Simulation summary

1. PdCu3 in P6_3/mmc, hexagonal: r2SCAN+rVV10 formation energy from the elements -0.09 eV per atom
2. FeO in P42/mmc, on the lattice of CuO: DFT-PBEsol net magnetic moment μ 1.14 Bohr magnetons per atom
3. CaNi3ZnAl in P2/m, monoclinic, -0.5% uniaxial strain along [100]: r2SCAN+rVV10 DOS near EF (about ±0.2 eV) 0.535 states/eV per atom, elastic strain energy 0.174 meV/atom, applied uniaxial stress (σ > 0 for tension) -0.738 GPa
4. Si4C3Ge in I-42m: PBEsol on HSE06 bands + spin-orbit coupling μn (directional avg., T = 300 K) 2494 cm²/Vs, electron mobility (⊥ c, 300 K) 2776 cm²/Vs, μe along c at 300 K 1930 cm²/Vs, direction-averaged hole drift mobility at 300 K 200.3 cm²/Vs, hole mobility perpendicular to the c axis at 300 K 225.8 cm²/Vs, hole mobility along the c axis at 300 K 149.2 cm²/Vs
5. Sn3Se4Te2 in P-3m1, trigonal, on the lattice of Pt3Se4Te2: r2SCAN+rVV10 (remark: without LO-TO splitting) highest Γ-point phonon frequency 245 cm^-1
6. YCuRh2C in P4/mmm, tetragonal: DFT-HSE06 calculated VBM–CBM gap 0.00 eV
7. BaYSe2F in P4/mmm, tetragonal: DFT-HSE06 calculated VBM–CBM gap 2.40 eV
8. MnFe7 in Fm-3m, cubic: DFT-r2SCAN (remark: doubtful: two programs disagree under PBEsol) net magnetic moment μ 2.92 Bohr magnetons per atom
9. La2InGa3Al4 in Amm2, orthorhombic, +0.8% uniaxial strain along [001]: SevenNet-l3i5 (machine-learned potential) lowest zone-centre optic mode frequency (negative when imaginary) 41.03 cm^-1
10. LaZnGa3 in I4mm, tetragonal: PET-OMAD-S (machine-learned potential) elastic constant C11 90.54 GPa, elastic constant C12 62.51 GPa, elastic constant C13 48.04 GPa, elastic constant C33 116.6 GPa, elastic constant C44 -2.25 GPa
11. Mg2HgZn2Te5 in R3m, rhombohedral, +4.5% shear strain between [0001] and [11-20]: r2SCAN+D4 elastic strain energy 2.706 meV/atom, tangential stress 0.610 GPa
12. AgTlSe2 in R-3m, +2.4% biaxial strain in the (11-20) plane, other dimensions held: DFT-HSE06 (remark: doubtful: the cells may differ in a second way, such as a distortion that only some of them made, so their differences needn't come from the stated change) DOS near EF (about ±0.2 eV) 0.098 states/eV per atom, elastic strain energy -6.957 meV/atom, average of the two in-plane principal stresses (tension taken as positive) 1.073 GPa
13. TaRuNiCu in Pmmm, -2.4% biaxial strain in the (001) plane: PET-OMat-S (machine-learned potential) lowest zone-centre optic mode frequency (negative when imaginary) 130.8 cm^-1
14. Zr4IrCu in Cmmm, orthorhombic: DFT-PBEsol DOS near EF (about ±0.2 eV) 0.522 states/eV per atom, shear modulus (VRH average) 57.74 GPa, modulus of elasticity (Hill average) 152.6 GPa, Poisson's ratio (Voigt–Reuss–Hill average) 0.322, aggregate compressional wave velocity VP 4.898 km s⁻¹, polycrystalline shear wave velocity 2.511 km s⁻¹
15. Cd7Se3Te4 in R3m, rhombohedral, on the lattice of Hg7Se3Te4: PET-MAD-S 1.6 (machine-learned potential) lowest zone-centre optic mode frequency (negative when imaginary) 16.38 cm^-1
16. Ra2LaMoO6 in Fm-3m, -0.5% biaxial strain in the (001) plane: DFT-HSE06 calculated VBM–CBM gap 0.00 eV